Computed values

crystal & system & theory & remark & result \\
\hline
a-InGaZnO$_{4}$ (cooling rate 3 K/ps) & Zn atom (neighbours O at 1.94, 2.04 and 2.06 Å; nearest metal Ga at 2.88 Å; 1.97 Å from the defect) at an O vacancy (charge +1; the missing O was bonded to 1 In, 1 Ga and 2 Zn; nearest metals Ga at 1.9 Å, Zn at 2.0 Å, Zn at 2.3 Å, In at 2.5 Å and Zn at 3.0 Å) & r²SCAN & a learned potential made the glass; this form is never the stable one in HSE06 & net s spin on the atom (in its PAW sphere) 0.031 electrons; net p spin on the atom (in its PAW sphere) 0.033 electrons; net d spin on the atom (in its PAW sphere) 0.008 electrons \\
amorphous In-Zn oxide (In:Zn = 2:1) & O atom (neighbours Zn at 2.02 Å (which has 4 O), In at 2.09 Å (6 O), Zn at 2.09 Å (5 O), In at 2.16 Å (5 O); 2.66 Å from the defect) at interstitial H (charge 0; as H on metal; nearest metals Zn at 1.7 Å, In at 2.1 Å, Zn at 3.0 Å, Zn at 3.3 Å and In at 3.4 Å) & r²SCAN & a learned potential made the glass; the structure isn't a minimum in HSE06; this form is never the stable one in HSE06 & net s spin on the atom (in its PAW sphere) 0.002 electrons; net p spin on the atom (in its PAW sphere) 0.071 electrons \\
amorphous In-Ga-Zn-O (In:Ga:Zn = 1:4:1) & Ga atom (neighbours O at 1.85, 1.85, 1.88 and 1.88 Å; nearest metal Ga at 3.02 Å; 2.41 Å from the defect) at an O vacancy holding two H (charge +1; as two H on metals; the missing O was bonded to 3 Ga and 1 Zn; nearest metals Ga at 1.8 Å, Ga at 2.0 Å, Ga at 2.4 Å, Zn at 2.5 Å and Ga at 3.5 Å) & r²SCAN & a learned potential made the glass; the structure isn't a minimum in HSE06; this form is never the stable one in HSE06 & net s spin on the atom (in its PAW sphere) -0.001 electrons; net p spin on the atom (in its PAW sphere) -0.002 electrons; net d spin on the atom (in its PAW sphere) 0.000 electrons \\
amorphous In-Zn oxide (In:Zn = 1:2) & In atom (neighbours O at 2.07, 2.09, 2.15, 2.34 and 2.36 Å; H at 2.18 Å; nearest metal Zn at 3.11 Å; 2.18 Å from the defect) at interstitial H (charge 0; as H on metal; nearest metals Zn at 1.8 Å, Zn at 2.0 Å, In at 2.2 Å, Zn at 3.1 Å and Zn at 3.1 Å) & r²SCAN & a learned potential made the glass; the structure isn't a minimum in HSE06; this form is never the stable one in HSE06 & net s spin on the atom (in its PAW sphere) -0.006 electrons; net p spin on the atom (in its PAW sphere) -0.003 electrons; net d spin on the atom (in its PAW sphere) 0.007 electrons \\
non-crystalline Ga$_{2}$O$_{3}$ & Ga atom (neighbours O at 1.82, 1.84, 1.89 and 1.91 Å; nearest metal Ga at 2.82 Å; 5.13 Å from the defect) at an O vacancy holding one H (charge 0; as H on metal; the missing O was bonded to 3 Ga; nearest metals Ga at 1.9 Å, Ga at 2.0 Å, Ga at 2.4 Å, Ga at 3.4 Å and Ga at 3.6 Å) & r²SCAN & a learned potential made the glass; it may ionize in a larger cell; this form is never the stable one in HSE06 & net s spin on the atom (in its PAW sphere) 0.007 electrons; net p spin on the atom (in its PAW sphere) 0.001 electrons; net d spin on the atom (in its PAW sphere) 0.000 electrons \\
amorphous ternary oxide containing gallium and zinc in a mole ratio of 1 to 1 & Zn atom (neighbours O at 1.91, 1.96, 2.06 and 2.07 Å; nearest metal Zn at 2.64 Å; 4.39 Å from the defect) at an O vacancy holding one H (charge 0; as H on metal; the missing O was bonded to 2 Ga and 2 Zn; nearest metals Ga at 1.6 Å, Ga at 1.7 Å, Zn at 2.1 Å, Zn at 2.4 Å and Zn at 2.9 Å) & LAK on r2SCAN geometries & a learned potential made the glass; this form is never the stable one in HSE06 & net s spin on the atom (in its PAW sphere) 0.006 electrons; net p spin on the atom (in its PAW sphere) 0.004 electrons; net d spin on the atom (in its PAW sphere) 0.000 electrons \\
amorphous In-Ga-Zn-O (In:Ga:Zn = 3:1:2) & In atom (neighbours O at 2.08, 2.14, 2.16, 2.18 and 2.25 Å; nearest metal In at 3.27 Å; 4.51 Å from the defect) at an O vacancy (charge +1; the missing O was bonded to 2 In and 1 Ga; nearest metals In at 1.9 Å, In at 2.1 Å, Ga at 2.3 Å, In at 3.3 Å and In at 3.7 Å) & LAK on r2SCAN geometries & a learned potential made the glass; it may ionize in a larger cell; this form is never the stable one in HSE06 & net s spin on the atom (in its PAW sphere) 0.004 electrons; net p spin on the atom (in its PAW sphere) 0.002 electrons; net d spin on the atom (in its PAW sphere) 0.001 electrons \\
amorphous In-Ga-Zn-O (In:Ga:Zn = 5:1:6) & Ga atom (neighbours O at 1.80, 1.85, 1.91 and 1.93 Å; nearest metal In at 3.02 Å; 1.91 Å from the defect) at an O vacancy (charge +1; the missing O was bonded to 1 In, 1 Ga and 2 Zn; nearest metals Ga at 1.9 Å, In at 2.0 Å, Zn at 2.0 Å, Zn at 2.8 Å and Zn at 2.9 Å) & r²SCAN & a learned potential made the glass; it may ionize in a larger cell; this form is never the stable one in HSE06 & net s spin on the atom (in its PAW sphere) 0.007 electrons; net p spin on the atom (in its PAW sphere) 0.014 electrons; net d spin on the atom (in its PAW sphere) 0.009 electrons \\
amorphous ternary oxide containing indium and gallium in a mole ratio of 1 to 1 & O atom (neighbours Ga at 1.93 Å (which has 4 O), Ga at 1.98 Å (5 O), In at 2.26 Å (5 O), In at 2.39 Å (4 O); 4.22 Å from the defect) at an O vacancy holding one H (charge 0; as H on metal; the missing O was bonded to 2 In and 1 Ga; nearest metals Ga at 1.8 Å, In at 2.3 Å, In at 2.6 Å, In at 3.7 Å and In at 3.7 Å) & LAK on r2SCAN geometries & a learned potential made the glass; it may ionize in a larger cell; this form is never the stable one in HSE06 & net s spin on the atom (in its PAW sphere) 0.011 electrons; net p spin on the atom (in its PAW sphere) 0.053 electrons \\
amorphous In-Ga-Zn-O (In:Ga:Zn = 1:2:1) & In atom (neighbours O at 2.10, 2.13, 2.13, 2.20, 2.26 and 2.34 Å; nearest metal Zn at 3.07 Å; 4.94 Å from the defect) at an O vacancy (charge +1; the missing O was bonded to 1 In and 2 Zn; nearest metals Zn at 1.8 Å, In at 1.8 Å, Zn at 1.9 Å, Ga at 3.5 Å and Ga at 3.7 Å) & r²SCAN & a learned potential made the glass; this form is never the stable one in HSE06 & net s spin on the atom (in its PAW sphere) 0.002 electrons; net p spin on the atom (in its PAW sphere) 0.001 electrons; net d spin on the atom (in its PAW sphere) 0.000 electrons \\
amorphous In-Ga-Zn-O (In:Ga:Zn = 2:1:1) & O atom (neighbours Ga at 1.86 Å (which has 3 O), Zn at 2.02 Å (4 O), In at 2.20 Å (6 O), Zn at 2.37 Å (6 O); 3.02 Å from the defect) at an O vacancy (charge +1; the missing O was bonded to 1 Ga and 2 Zn; nearest metals Ga at 1.8 Å, Zn at 2.0 Å, Zn at 2.8 Å, Zn at 3.0 Å and Zn at 3.3 Å) & r²SCAN & a learned potential made the glass; this form is never the stable one in HSE06 & net s spin on the atom (in its PAW sphere) 0.005 electrons; net p spin on the atom (in its PAW sphere) 0.056 electrons \\
amorphous ternary oxide containing indium and zinc in a mole ratio of 1 to 3 & In atom (neighbours O at 2.15, 2.20, 2.23, 2.31, 2.31 and 2.42 Å; nearest metal Zn at 2.99 Å; 2.22 Å from the defect) at an O vacancy (charge +1; the missing O was bonded to 1 In and 3 Zn; nearest metals Zn at 1.9 Å, Zn at 2.0 Å, Zn at 2.1 Å, In at 2.2 Å and Zn at 3.1 Å) & HSE06 on r2SCAN geometries & a learned potential made the glass; it may ionize in a larger cell; this form is never the stable one in HSE06 & net s spin on the atom (in its PAW sphere) 0.013 electrons; net p spin on the atom (in its PAW sphere) 0.012 electrons; net d spin on the atom (in its PAW sphere) 0.006 electrons \\
amorphous In-Ga-Zn-O (In:Ga:Zn = 1:1:2) & In atom (neighbours O at 2.06, 2.09 and 2.09 Å; nearest metal Zn at 3.05 Å; 1.82 Å from the defect) with the most spin in its sphere at an O vacancy (charge +1; the missing O was bonded to 1 In, 1 Ga and 2 Zn; nearest metals In at 1.8 Å, Zn at 2.4 Å, Zn at 2.4 Å, Ga at 2.7 Å and Zn at 3.4 Å) & LAK on r2SCAN geometries & a learned potential made the glass; this form is never the stable one in HSE06 & net s spin on the atom (in its PAW sphere) 0.154 electrons; net p spin on the atom (in its PAW sphere) 0.113 electrons; net d spin on the atom (in its PAW sphere) -0.007 electrons \\
amorphous In-Ga-Zn-O (In:Ga:Zn = 1:3:2) & In atom (neighbours O at 1.98, 2.07, 2.11 and 2.11 Å; nearest metal Zn at 3.07 Å; 2.64 Å from the defect) at an O vacancy (charge +1; the missing O was bonded to 1 In, 1 Ga and 2 Zn; nearest metals Ga at 1.6 Å, Zn at 1.8 Å, In at 2.6 Å, Zn at 2.8 Å and Ga at 3.4 Å) & HSE06 on r2SCAN geometries & a learned potential made the glass; this form is never the stable one in HSE06 & net s spin on the atom (in its PAW sphere) -0.001 electrons; net p spin on the atom (in its PAW sphere) -0.002 electrons; net d spin on the atom (in its PAW sphere) 0.001 electrons \\
amorphous In-Ga-Zn-O (In:Ga:Zn = 3:1:1) & In atom (neighbours O at 2.07, 2.12 and 2.15 Å; nearest metal Ga at 3.15 Å; 1.52 Å from the defect) with the most spin in its sphere at an O vacancy (charge +1; the missing O was bonded to 2 In and 1 Zn; nearest metals In at 1.5 Å, In at 2.5 Å, Zn at 2.7 Å, Ga at 3.2 Å and In at 3.5 Å) & LAK on r2SCAN geometries & a learned potential made the glass; this form is never the stable one in HSE06 & net s spin on the atom (in its PAW sphere) 0.211 electrons; net p spin on the atom (in its PAW sphere) 0.108 electrons; net d spin on the atom (in its PAW sphere) -0.012 electrons \\
amorphous In-Ga-Zn-O (In:Ga:Zn = 4:2:3) & In atom (neighbours O at 2.13, 2.15, 2.16, 2.18, 2.37 and 2.39 Å; nearest metal Zn at 3.19 Å; 4.53 Å from the defect) at interstitial H (charge 0; as H on metal; nearest metals Zn at 1.8 Å, In at 2.0 Å, Zn at 3.1 Å, In at 3.1 Å and Zn at 3.1 Å) & HSE06 on r2SCAN geometries & a learned potential made the glass; the structure isn't a minimum in HSE06; this form is never the stable one in HSE06 & net s spin on the atom (in its PAW sphere) -0.004 electrons; net p spin on the atom (in its PAW sphere) -0.001 electrons; net d spin on the atom (in its PAW sphere) 0.003 electrons \\